Formula; Symmetry; System; Theory; Result
ZrTaNbN3; Imm2; +2.4% biaxial strain in the (001) plane, other dimensions held; LDA; "mean density of states in a window of roughly ±0.2 eV centred on EF 0.423 states/eV per atom; ΔE vs. the undeformed cell 27.33 meV atom⁻¹; mean in-plane stress (negative in compression) 16.23 GPa"
Li2ScTaCo4; R-3m; -; GGA-PBE; mean density of states in a window of roughly ±0.2 eV centred on EF 0.743 states/eV per atom
LiAu2; P-3m1, #164; +3.6% biaxial strain parallel to (0001); rSCAN; "mean density of states in a window of roughly ±0.2 eV centred on EF 0.238 states/eV per atom; avg. Fermi velocity vF 12.29 10⁵ m/s"
W4MoN5; P-6m2, #187; +1.6% biaxial strain parallel to (0001); GGA-PBEsol; "mean density of states in a window of roughly ±0.2 eV centred on EF 0.547 states/eV per atom; mean in-plane stress (negative in compression) 9.802 GPa"